First-principles data

compound; case; method; remark; conduction band minimum below the vacuum level [eV]
MoO₂Br₂ (molybdenum dioxydibromide); atomically thin sheet; DFT (PBE); -; 5.5
GeSb₂Se₄; atomically thin sheet; DFT (PBEsol); doubtful; 4.8
WSeS (tungsten sulfide selenide); atomically thin sheet, +2.25% uniaxial strain along a shortest lattice vector; LAK; doubtful; 3.7
WSe₂ (tungsten(IV) selenide); atomically thin sheet, +1% biaxial strain in its plane; HSE03; -; 3.8
AuBr (aurous bromide); atomically thin sheet; DFT-LDA; -; 3.5
Bi₂Te₂Se; atomically thin sheet; DFT (PBE); -; 4.6
GeSb₂Te₄ (GST-124); atomically thin sheet; DFT-LDA; doubtful; 4.3
HfPt₂SSe₅; atomically thin sheet; DFT (PBE); doubtful; 4.7
GeBiGaSe₄; atomically thin sheet; DFT (PBEsol); -; 4.9
GaTe (gallium monotelluride); atomically thin sheet; DFT (PBE); -; 3.8
ScSbS₃; atomically thin sheet; DFT (PBEsol); -; 4.4
PbO (plumbous oxide); atomically thin sheet, on the lattice of SnO; DFT (PBE); -; 1.8
MoS2; sheet, -1.2% biaxial strain in its plane; DFT (PBEsol); -; 4.0
GeSSe; atomically thin sheet, on the lattice of SnSSe; DFT (PBE); doubtful; 5.9
ordered W₀.₅Mo₀.₅S₂; atomically thin sheet, -1.5% biaxial strain in its plane; DFT (PBEsol); -; 4.0
ScBiSb₂Te₆; atomically thin sheet; DFT (PBE); doubtful; 4.0